| Formula | Symmetry | Case | Functional | Remark | Result |
|---|---|---|---|---|---|
| InAl4Sb5 | Imm2, no. 44 | +1.5% biaxial strain parallel to (001) | DFT (PBEsol) | doubtful | static relative permittivity 14.6 |
| Zr2VN3 | Immm | - | revTPSS | - | net magnetization 0.29 Bohr magnetons per atom |